Rb2LiCrI6 [P-3m1], (10-10) surface, 6.8 Å film by DFT (LDA) => surface energy 0.2 J/m²
BaMnS2O8 [R-3], neutral O vacancy (4-fold site), 36-atom cell by DFT-PBEsol => net spin moment of the cell 15 μB, largest spin moment on one atom 4.330 μB
Si2GeSn [R-3m], P substituting for Si (next to 1 Si and 3 Sn), 1 in 16 by DFT-PBEsol => density of states within about 0.4 eV of the Fermi level 0.184 states/eV per atom
In2S2Te [I41md], P substituting for S, 1 in 12 by DFT-HSE06 (remark: doubtful) => calculated widest gap near the Fermi level 1.698 eV, net spin moment of the cell 0.999 μB, largest spin moment on one atom 0.315 μB
V4ZnC2S [P-6m2], (11-20) surface, 4.5 Å film by DFT-PBEsol => density of states within about 0.2 eV of the Fermi level 0.710 states/eV per atom
YZrBi [I4/mmm], (100) surface, 8.5 Å film by DFT-HSE06 => work function 3.7 eV
AgIn₃Sb₂Te₂ [P-4m2], Hg_In center (next to 2 Sb and 2 Te), 1 out of 12 by DFT-PBEsol => substitution energy 0.6 eV
Ba₂Fe₂OSe₂F₂ [I4/mmm], (100) surface plane, 8.2-Å-thick slab by DFT-HSE06 => calculated band gap 0.0 eV